Task: estimate the rev-vdW-DF2//r2SCAN+rVV10 result for the reaction H(g) + Cl* → HCl(g) (abstraction by a radical) at a surface Si atom that is rebonded to a step on Cl-passivated Si(001)-(2×1) with rebonded SB step edges (surface cell area 4.73 nm²) (remark: not checked against measurements).
Answer: reactant adsorption energy (negative if bound) -0.06 eV, reaction energy after desorption of the gaseous product, relative to the separated reactants -0.49 eV, reaction energy from separated reactants to adsorbed products, before desorption -0.63 eV and energy required to desorb the gaseous product 0.14 eV

Task: estimate the rev-vdW-DF2//r2SCAN+rVV10 result for the etch step (*O)GeF3 + H2O(g) → *OH + GeF3(OH)(g) (H2O breaking the last Ge-O back bond; once the site has reacted with 2 HF; Ge in place of the reacting Si atom; the site also has a dative bond to *OH) on (101) surface of α-cristobalite SiO2 with a single-silanol density of 4.9 nm⁻² (1.63 nm² supercell) (remark: not checked against measurements).
Answer: E_ads of the reactant (negative if bound) -0.82 eV, relative energy of the separated products (separated reactants = 0) 0.12 eV, overall reaction energy at the best site identified (reactants and products both separated) 0.01 eV, reaction energy from separated reactants to adsorbed products -0.66 eV and E_des of the gaseous product 0.78 eV

Task: estimate the rev-vdW-DF2//r2SCAN+rVV10 result for the reaction GeH4(g) + Cl* → H* + GeH3Cl(g) (exchange with a surface group; the two bonds swap partners) at a surface Si atom on strained Si0.5Ge0.5(001)-(2×1):Cl, lattice-matched in plane to Si (strain −2.0%) (surface cell area 2.36 nm²) (remark: not checked against measurements; one random arrangement of the alloy).
Answer: reactant adsorption energy (negative if bound) -0.11 eV, reaction energy after desorption of the gaseous product, relative to the separated reactants 0.24 eV, reaction energy from separated reactants to adsorbed products, before desorption 0.23 eV and energy required to desorb the gaseous product 0.01 eV